{"formula": "PbSnS2", "sg": "#2", "case": "Ga_Sn defect, 1 in 8", "xc": "HSE", "calculated gap between filled and empty levels [eV]": 0.000}